First-principles data

With transition-state theory on PBE0-D3(BJ), we obtain for the gas-phase reaction SbH2Me → SbH + CH4 (remark: not checked against measurements; the products need a change of spin) a log10 of the high-pressure rate constant in s⁻¹ (200 °C) of -6.5, a log10 of the high-pressure rate constant in s⁻¹ (300 °C) of -3.0 and a log10 of the high-pressure rate constant in s⁻¹ (400 °C) of -0.5. Calculations on the gas-phase reaction TiCp(OtBu)3 → TiCp(OH)(OtBu)2 + Me2C=CH2 with transition-state theory on ωB97M-V//PBE0-D3(BJ) (remark: not checked against measurements) yield a log10 of the high-pressure rate constant in s⁻¹ (200 °C) of -11.7, a log10 of the high-pressure rate constant in s⁻¹ (300 °C) of -7.2 and a log10 of the high-pressure rate constant in s⁻¹ (400 °C) of -4.1. With transition-state theory on PBE0-D3(BJ), we obtain for the gas-phase reaction Pb(OtBu)2 → Pb(OH)(OtBu) + Me2C=CH2 (remark: not checked against measurements) a log10 of the high-pressure rate constant in s⁻¹ (200 °C) of -12.5, a log10 of the high-pressure rate constant in s⁻¹ (300 °C) of -7.9 and a log10 of the high-pressure rate constant in s⁻¹ (400 °C) of -4.6. Calculations on the gas-phase reaction Si(NHiPr)(OMe)3 → SiH(OMe)3 + HN=CMe2 with transition-state theory on CCSD(T)//PBE0-D3(BJ) (remark: not checked against measurements) yield a log10 of the high-pressure rate constant in s⁻¹ (200 °C) of -22.0, a log10 of the high-pressure rate constant in s⁻¹ (300 °C) of -15.9 and a log10 of the high-pressure rate constant in s⁻¹ (400 °C) of -11.6. With transition-state theory on r2SCAN-D4//PBE0-D3(BJ), we obtain for the gas-phase reaction GeMe3(iBu) → GeHMe3 + Me2C=CH2 (remark: not checked against measurements) a log10 of the high-pressure rate constant in s⁻¹ (200 °C) of -24.2, a log10 of the high-pressure rate constant in s⁻¹ (300 °C) of -17.6 and a log10 of the high-pressure rate constant in s⁻¹ (400 °C) of -13.0. With transition-state theory on ωB97M-V//PBE0-D3(BJ), we obtain for the gas-phase reaction AlMe2(iPr) → AlHMe2 + propene (remark: not checked against measurements) a log10 of the high-pressure rate constant in s⁻¹ (200 °C) of -2.0, a log10 of the high-pressure rate constant in s⁻¹ (300 °C) of 0.6 and a log10 of the high-pressure rate constant in s⁻¹ (400 °C) of 2.4. Calculations on the gas-phase reaction InMe2(NEt2) → InMe2(NHEt) + C2H4 with transition-state theory on ωB97M-V//PBE0-D3(BJ) (remark: not checked against measurements) yield a log10 of the high-pressure rate constant in s⁻¹ (200 °C) of -15.6, a log10 of the high-pressure rate constant in s⁻¹ (300 °C) of -10.5 and a log10 of the high-pressure rate constant in s⁻¹ (400 °C) of -6.9. Calculations on the gas-phase reaction Si(vinyl)F3 → SiHF3 + C2H2 with transition-state theory on CCSD(T)//PBE0-D3(BJ) (remark: not checked against measurements) yield a log10 of the high-pressure rate constant in s⁻¹ (200 °C) of -30.1, a log10 of the high-pressure rate constant in s⁻¹ (300 °C) of -22.5 and a log10 of the high-pressure rate constant in s⁻¹ (400 °C) of -17.1. Calculations on the gas-phase reaction BH3 → BH + H2 with transition-state theory on ωB97M(2)//ωB97M-V (remark: not checked against measurements) yield a log10 of the high-pressure rate constant in s⁻¹ (200 °C) of -25.8, a log10 of the high-pressure rate constant in s⁻¹ (300 °C) of -18.7 and a log10 of the high-pressure rate constant in s⁻¹ (400 °C) of -13.7. With transition-state theory on ωB97M-V//PBE0-D3(BJ), we obtain for the gas-phase reaction SbH2(OMe) → SbH + MeOH (remark: not checked against measurements; the products need a change of spin) a log10 of the high-pressure rate constant in s⁻¹ (200 °C) of -8.6, a log10 of the high-pressure rate constant in s⁻¹ (300 °C) of -4.8 and a log10 of the high-pressure rate constant in s⁻¹ (400 °C) of -2.0. With transition-state theory on CCSD(T)//PBE0-D3(BJ), we obtain for the gas-phase reaction SiH3Et → SiH2 + C2H6 (remark: not checked against measurements) a log10 of the high-pressure rate constant in s⁻¹ (200 °C) of -18.3, a log10 of the high-pressure rate constant in s⁻¹ (300 °C) of -12.7 and a log10 of the high-pressure rate constant in s⁻¹ (400 °C) of -8.7. Calculations on the gas-phase reaction AlH2(OSiMe3) → AlH + SiMe3(OH) with transition-state theory on ωB97M(2)//PBE0-D3(BJ) (remark: not checked against measurements) yield a log10 of the high-pressure rate constant in s⁻¹ (200 °C) of -22.2, a log10 of the high-pressure rate constant in s⁻¹ (300 °C) of -16.0 and a log10 of the high-pressure rate constant in s⁻¹ (400 °C) of -11.7. Calculations on the gas-phase reaction SiCl3(NHEt) → SiCl3(NH2) + C2H4 with transition-state theory on ωB97M-V//PBE0-D3(BJ) (remark: not checked against measurements) yield a log10 of the high-pressure rate constant in s⁻¹ (200 °C) of -21.1, a log10 of the high-pressure rate constant in s⁻¹ (300 °C) of -15.1 and a log10 of the high-pressure rate constant in s⁻¹ (400 °C) of -10.8. With transition-state theory on ωB97M(2)//PBE0-D3(BJ), we obtain for the gas-phase reaction ZnHCl → Zn + HCl (remark: not checked against measurements; the program warned about an electronic state) a log10 of the high-pressure rate constant in s⁻¹ (200 °C) of -18.9, a log10 of the high-pressure rate constant in s⁻¹ (300 °C) of -13.1 and a log10 of the high-pressure rate constant in s⁻¹ (400 °C) of -9.0. With transition-state theory on ωB97M(2)//PBE0-D3(BJ), we obtain for the gas-phase reaction SiH2Me2 → SiHMe + CH4 (remark: not checked against measurements) a log10 of the high-pressure rate constant in s⁻¹ (200 °C) of -21.1, a log10 of the high-pressure rate constant in s⁻¹ (300 °C) of -14.9 and a log10 of the high-pressure rate constant in s⁻¹ (400 °C) of -10.6. Calculations on the gas-phase reaction InCl2(NHtBu) → InCl2(NH2) + Me2C=CH2 with transition-state theory on r2SCAN-D4//PBE0-D3(BJ) (remark: not checked against measurements) yield a log10 of the high-pressure rate constant in s⁻¹ (200 °C) of -12.7, a log10 of the high-pressure rate constant in s⁻¹ (300 °C) of -8.1 and a log10 of the high-pressure rate constant in s⁻¹ (400 °C) of -4.9. Calculations on the gas-phase reaction InH2Me → InH + CH4 with transition-state theory on r2SCAN-D4//PBE0-D3(BJ) (remark: not checked against measurements) yield a log10 of the high-pressure rate constant in s⁻¹ (200 °C) of -10.2, a log10 of the high-pressure rate constant in s⁻¹ (300 °C) of -6.0 and a log10 of the high-pressure rate constant in s⁻¹ (400 °C) of -3.1. Calculations on the gas-phase reaction Ta(NEt)(OtBu)3 → Ta(NEt)(OH)(OtBu)2 + Me2C=CH2 with transition-state theory on ωB97M-V//PBE0-D3(BJ) (remark: not checked against measurements) yield a log10 of the high-pressure rate constant in s⁻¹ (200 °C) of -12.6, a log10 of the high-pressure rate constant in s⁻¹ (300 °C) of -7.9 and a log10 of the high-pressure rate constant in s⁻¹ (400 °C) of -4.7. With transition-state theory on r2SCAN-D4//PBE0-D3(BJ), we obtain for the gas-phase reaction GaH2(hmds) → GaH + SiMe3(NHSiMe3) (hmds: bis(trimethylsilyl)amido) (remark: not checked against measurements) a log10 of the high-pressure rate constant in s⁻¹ (200 °C) of -11.1, a log10 of the high-pressure rate constant in s⁻¹ (300 °C) of -6.9 and a log10 of the high-pressure rate constant in s⁻¹ (400 °C) of -3.9. Calculations on the gas-phase reaction P(NEt2)3 → PH(NEt2)2 + EtN=CHMe with transition-state theory on r2SCAN-D4//PBE0-D3(BJ) (remark: not checked against measurements) yield a log10 of the high-pressure rate constant in s⁻¹ (200 °C) of -12.5, a log10 of the high-pressure rate constant in s⁻¹ (300 °C) of -7.9 and a log10 of the high-pressure rate constant in s⁻¹ (400 °C) of -4.7. With transition-state theory on ωB97M-V//PBE0-D3(BJ), we obtain for the gas-phase reaction Zr(NMe2)3(OMe) → ZrH(NMe2)3 + HCHO (remark: not checked against measurements; the saddle lies below the separated products) a log10 of the high-pressure rate constant in s⁻¹ (200 °C) of -13.5, a log10 of the high-pressure rate constant in s⁻¹ (300 °C) of -8.8 and a log10 of the high-pressure rate constant in s⁻¹ (400 °C) of -5.5. Calculations on the gas-phase reaction SiMe3(NHtBu) → SiMe3(NH2) + Me2C=CH2 with transition-state theory on PBE0-D3(BJ) (remark: not checked against measurements) yield a log10 of the high-pressure rate constant in s⁻¹ (200 °C) of -18.6, a log10 of the high-pressure rate constant in s⁻¹ (300 °C) of -13.0 and a log10 of the high-pressure rate constant in s⁻¹ (400 °C) of -9.1. With transition-state theory on CCSD(T)//PBE0-D3(BJ), we obtain for the gas-phase reaction SiH3(StBu) → SiH2 + tBuSH (remark: not checked against measurements; the saddle lies below the separated products) a log10 of the high-pressure rate constant in s⁻¹ (200 °C) of -15.0, a log10 of the high-pressure rate constant in s⁻¹ (300 °C) of -10.0 and a log10 of the high-pressure rate constant in s⁻¹ (400 °C) of -6.5. Calculations on the gas-phase reaction SeHBr → Se + HBr with transition-state theory on r2SCAN-D4//PBE0-D3(BJ) (remark: not checked against measurements; the products need a change of spin) yield a log10 of the high-pressure rate constant in s⁻¹ (200 °C) of -7.9, a log10 of the high-pressure rate constant in s⁻¹ (300 °C) of -4.2 and a log10 of the high-pressure rate constant in s⁻¹ (400 °C) of -1.5.